PET-OMat-S (machine-learned potential) run on Ba₂Sr₂PbGeS₈ [No. 6] (remark: doubtful: the cell and its end members may not have kept one structure) finished: formation energy referenced to the P21/m phases of BaSrGeS₄ and BaSrPbS₄ = 9.503 meV/atom